First-principles data

Within hybrid DFT (HSE06), Ba$_2$PbF$_6$ [Immm] ((010) biaxial strain, ε = -0.8%) is found to have a longest Pb bond length in the first coordination shell of 2.609 Å and a (010) out-of-plane strain of 0.726 %. Within DFT (r2SCAN), CaPtPb2O6 [Cmmm] is found to have a longest Pb bond length in the first coordination shell of 2.241 Å.